Computed values

Calculations on cleavage of SiH3CH3* into SiH2CH3* + H* on a tetragonal WSi2(112) slab terminated by Si and pre-covered by 4.0 N(CH3)2 per nm² (1.24 nm² of surface per periodic cell) with RPBE//rev-vdW-DF2 (remark: it binds differently on the clean surface) yield a ΔE_a,app (covered − clean), with gas-phase reference states of 1.22 eV.

Calculations on the splitting of surface-bound SiH3CH3 into adsorbed SiH2CH3 and one hydrogen adatom on the silicon-terminated (111) face of CoSi2 precovered with 5.4 cobalt atoms per square nanometer (1.12 nm² of surface per periodic cell) with r2SCAN+rVV10//rev-vdW-DF2 (remark: the same calculation in rev-vdW-DF2 missed its lab check on clean surfaces' barriers; the saddle has no imaginary mode on a rigid slab; may include the slab's own magnetism; it binds differently on the clean surface; the top lies below the separated reactants or products) yield a ΔE_a,app (covered − clean), with gas-phase reference states of -1.73 eV.

With r2SCAN+rVV10//rev-vdW-DF2, we obtain for the reaction Ru(Me-amd)2(CO)2* → Ru(Me-amd)(CO)2* + Me-amd* on Ru(0001) precovered with 5.0 O per nm² (1.59 nm² cell, Me-amd: N,N'-dimethylacetamidinate) (remark: the same calculation in rev-vdW-DF2 missed its lab check on clean surfaces' barriers; the clean surface was searched harder than the layer) a ΔE_a,app (covered − clean), with gas-phase reference states of 1.10 eV.

With rev-vdW-DF2, we obtain for the Si2Cl6* → 2 SiCl3* reaction on the mixed nickel/silicon-terminated NiSi(111) carrying 2.6 PF3 nm⁻² (1.16 nm² of surface per periodic cell) (remark: this method missed its lab check on clean surfaces' barriers; only an estimate, as no saddle converged; the clean surface's value is doubtful; further bonds break past the saddle; it binds differently on the clean surface) a ΔE_a,app (covered − clean), with gas-phase reference states of 0.67 eV.

With RPBE//rev-vdW-DF2, we obtain for the reaction Cu(dmap)2* → Cu(CH3N(CH3)CH2CH(CH2)O)(dmap)* + H* on Al-terminated θ-CuAl2(001) precovered with 15.9 Al per nm² (1.83 nm² cell, dmap: 1-dimethylamino-2-propoxide) (remark: the surface itself rearranges; the clean surface was searched harder than the layer; only an estimate, as no saddle converged; it binds differently on the clean surface) a ΔE_a,app (covered − clean), with gas-phase reference states of 0.79 eV.

Calculations on the splitting of surface-bound MoF6 into adsorbed MoF5 and one fluorine adatom on the silicon-terminated (110) face of Mo3Si precovered with 5.2 iodine atoms per square nanometer (1.35 nm² of surface per periodic cell) with optB88-vdW//rev-vdW-DF2 (remark: the same calculation in rev-vdW-DF2 missed its lab check on clean surfaces' barriers; it binds differently on the clean surface) yield a ΔE_a,app (covered − clean), with gas-phase reference states of 0.10 eV.

With optB88-vdW//rev-vdW-DF2, we obtain for the reaction Rh(hfac)(CO)2* → Rh(CF3C(O)CC(CF3)O)(CO)2* + H* on Rh(211) precovered with 10.1 H per nm² (1.78 nm² cell, hfac: hexafluoroacetylacetonate) (remark: the same calculation in rev-vdW-DF2 missed its lab check on clean surfaces' barriers; the barrier may be far too high, as the path may not begin at the reactant's lowest pose; it binds differently on the clean surface) a ΔE_a,app (covered − clean), with gas-phase reference states of 1.00 eV.

With optB88-vdW//rev-vdW-DF2, we obtain for the splitting of surface-bound SiH2Cl2 into adsorbed SiH2Cl and one chlorine adatom on the silicon-terminated (10-12) face of TaSi2 precovered with 6.5 iodine atoms per square nanometer (1.53 nm² of surface per periodic cell) (remark: the same calculation in rev-vdW-DF2 missed its lab check on clean surfaces' barriers; the layer rearranges into a higher form than its reference, and a lower one may exist; the search may have missed a lower arrangement of the layer; it binds differently on the clean surface) a ΔE_a,app (covered − clean), with gas-phase reference states of 2.12 eV.

With rev-vdW-DF2, we obtain for the reaction H2* → 2 H* on Mo(110) precovered with 2.3 (EtCp) per nm² (1.75 nm² cell) (remark: this method missed its lab check on clean surfaces' barriers; the saddle has no imaginary mode on a rigid slab; the saddle is mainly another motion than the bond's breaking; the clean surface's cell may differ in width) a ΔE_a,app (covered − clean), with gas-phase reference states of 0.17 eV.

With r2SCAN+rVV10//rev-vdW-DF2, we obtain for the dissociation of adsorbed (CH3)3CNH2 into adsorbed CH3C(CH2)(CH3)NH2 and H on Ir(111) at an EtCp precoverage of 1.9 nm⁻² (1.61 nm² of surface per periodic cell) (remark: the same calculation in rev-vdW-DF2 missed its lab check on clean surfaces' barriers; the clean surface's cell may differ in width) a ΔE_a,app (covered − clean), with gas-phase reference states of 0.59 eV.

Calculations on the reaction Ti(CH3)2Cp2* → Ti(cyclo[CCHCHCHCH])(CH3)2(Cp)* + H* on Si-terminated C54-TiSi2(111) precovered with 7.7 CH3 per nm² (1.82 nm² of surface per periodic cell) with rev-vdW-DF2 (remark: this method missed its lab check on clean surfaces' barriers; the surface itself rearranges; the clean surface was searched harder than the layer) yield a ΔE_a,app (covered − clean), with gas-phase reference states of 1.83 eV.

Calculations on the reaction TaF5* → TaF4* + F* on Al-terminated Al3Ta(110) precovered with 3.6 CH3CH(CH2)CH3 per nm² (1.4 nm² cell) with r2SCAN+rVV10//rev-vdW-DF2 (remark: the same calculation in rev-vdW-DF2 missed its lab check on clean surfaces' barriers; the layer rearranges into a higher form than its reference, and a lower one may exist) yield a ΔE_a,app (covered − clean), with gas-phase reference states of 0.88 eV.

With rev-vdW-DF2, we obtain for the reaction Si2H6* → 2 SiH3* on Co/Si-terminated CoSi(100) precovered with 2.6 acac per nm² (1.56 nm² cell, acac: acetylacetonate) (remark: this method missed its lab check on clean surfaces' barriers; the barrier may be too high, as the path starts above the reactants' lowest state; the clean surface's cell may differ in width) a ΔE_a,app (covered − clean), with gas-phase reference states of 2.40 eV.

Calculations on the reaction Si2H6* → SiH3SiH2* + H* on Si-terminated NbSi2(10-12) precovered with 16.3 F per nm² (1.53 nm² cell) with optB88-vdW//rev-vdW-DF2 (remark: the same calculation in rev-vdW-DF2 missed its lab check on clean surfaces' barriers; the layer has a lower arrangement that the search missed; the surface itself rearranges; the layer rearranges into a higher form than its reference, and a lower one may exist; may include a further rebuilding of the surface; it binds differently on the clean surface) yield a ΔE_a,app (covered − clean), with gas-phase reference states of 2.07 eV.

With RPBE//rev-vdW-DF2, we obtain for the reaction RuCp2* → Ru(Cp)* + (Cp)* on Al-terminated RuAl(100) precovered with 16.1 H per nm² (1.61 nm² cell) (remark: the saddle is mainly another motion than the bond's breaking; it binds differently on the clean surface; the clean surface's value is doubtful) a ΔE_a,app (covered − clean), with gas-phase reference states of -1.17 eV.

With RPBE//rev-vdW-DF2, we obtain for the reaction SiH2I2* → SiHI2* + H* on Si-terminated MnP-type RhSi(011) (axes b < a < c) precovered with 10.1 F per nm² (1.58 nm² cell) (remark: the layer has a lower arrangement that the search missed; the barrier may be too high, as the path starts above the reactants' lowest state; the surface itself rearranges; counts from the reactant's rearranged layer; the top may be too high, as its layer is in a higher form than the reactant's; may include a further rebuilding of the surface; the clean surface's value is doubtful) a ΔE_a,app (covered − clean), with gas-phase reference states of 2.18 eV.